Computed values

Compound, Symmetry, System, Functional, Remark, Result, experimental value
ScMn2Al5, "I4/mmm, #139", -, GGA-PBEsol, -, B0 114 GPa, -
ordered Zr0.5Ti1.5CS, "P3m1, #156", "neutral point defect V_Ti (site 3 of 3), supercell size: 32 atoms, reference: pure elements", r²SCAN, -, E_f 4.79 eV, -
Cs2MgBr4, "I4/mmm, #139", -, DFT-LDA, -, directional harmonic mean hole mass ⟨1/mh*⟩⁻¹ 1.377 m0; modulus of rigidity (Hill average) 8.33 GPa; Young's modulus (Voigt–Reuss–Hill average) 22.41 GPa; C11 46.14 GPa; C12 11.88 GPa; C13 13.51 GPa, -
Y6Al2N, "Fm-3m, #225", -, HSE, -, electronic density of states near the Fermi level (within about 0.4 eV) 0.661 states/eV per atom, -
Ta2Te3, -, "S substituting for Te (site 2 of 3) in a sheet, 1 in 18", r²SCAN, doubtful, E_vac − EF 4.92 eV, -
TaMn2S6, "C2/m, #12", "2D form, 2L", rVV10, -, cleavage energy 0.46 J/m2, -
HfAuCuIn, -, "(110) film, about 9 Å thick, with Zn for the outermost Cu", vdW-DF3-opt1, -, electronic density of states near the Fermi level (within about 0.2 eV) 0.341 states/eV per atom, -
Mg2Nb2O7, C2/m, "(110) surface, 10.4 Å film", HSE, -, surface energy per unit area 0.63 J/m2, -
VWN2, P3m1, "Mn substituting for V (site 3 of 3), 1 in 12", PBEsol+DMFT, -, maximum PM-phase persistent d-shell moment 3.477 μ_B; largest instantaneous d-electron local moment 3.717 μ_B, -
HfTa2Nb3N6, P-6m2, "S substituting for N (next to 6 Nb), 1 in 24", r²SCAN, -, electronic density of states near the Fermi level (within about 0.4 eV) 0.220 states/eV per atom, -
Ta5Ru6Ni, "Immm, #71", -, HSE, -, calculated Eg 0.00 eV, -
KAs(001), "P212121, #19", 5.8 Å thick layer, r²SCAN, -, VBM depth below vacuum 2.04 eV, -
TiNbAlN, "P-6m2, #187", "neutral point defect Ti_i, supercell size: 32 atoms, reference: pure elements", r²SCAN, -, E_f 3.85 eV, -
ordered In0.5Al0.5N, "Cm, #8", "point defect O_N (site 2 of 6), on 1 of 16 sublattice sites", HSE, -, calculated maximum bandgap in the neighbourhood of the Fermi energy 1.815 eV; calculated energy of the lowest unoccupied state relative to the highest occupied state 0.000 eV, "In0.5Al0.5N (alloy, wurtzite, P63mc): optical gap 2.56 eV (film, sputtered on sapphire, degenerate n-type 10^20-10^21 cm-3, Burstein-Moss shifted)"
Ca3Pd2As4, "C2/m, #12", -, GGA-PBEsol, -, B0 72 GPa, -
YbVO4, I41/amd, "(100) surface, 10.5 Å film", r²SCAN, -, net magnetic moment μ 0.17 μB/atom, -
TaNb5AsP5, "P1, #1", "point defect Te_As, on 1 of 4 sublattice sites", PET-OMAD-S (machine-learned potential), -, substitutional energy 1.30 eV, -
ST12 Si, -, -, r²SCAN+rVV10, -, photon energy at which the absorption coefficient reaches 10 μm⁻¹ 2.054 eV; optical reflectivity at a wavelength of 589 nm 53.95 %; n(589 nm) 6.471; Im(ñ) at 589 nm 0.633; n(193 nm) 0.910; Im(ñ) at 193 nm 2.822, Si (Fd-3m): refractive index 3.45 (300 K)
V6PtNi, "Pm-3, #200", "neutral point defect v_Pt, supercell size: 32 atoms, reference: pure elements", r²SCAN, -, E_f 4.96 eV, -
TiFeIrGa, F-43m, "(110) surface, 8.4 Å film", GGA-PBEsol, -, net magnetic moment μ 0.18 μB/atom, -
ordered Mg0.5Zn0.5Te(010), "Pna21, #33", 17.7 Å thick layer, HSE, -, average nearest-neighbor distance 2.670 angstrom; film thickness (nucleus to nucleus) 16.10 angstrom; minimum interatomic distance 2.571 angstrom, -
ordered Hf0.25Zr0.25Ti0.5NiSi, "Cm, #8", -, BLYP, -, electronic density of states near the Fermi level (within about 0.4 eV) 0.672 states/eV per atom, -
K3SeO4F, I4/mcm, "Cl substituting for F, 1 in 4", PBEsol+D3, -, substitutional energy 1.69 eV, -
RbAgBr3, "I4/m, #87", "neutral point defect V_Br (4-fold site), supercell size: 30 atoms, reference: pure elements", TM, doubtful: it includes the strain energy of another functional's geometry, E_f 1.13 eV, -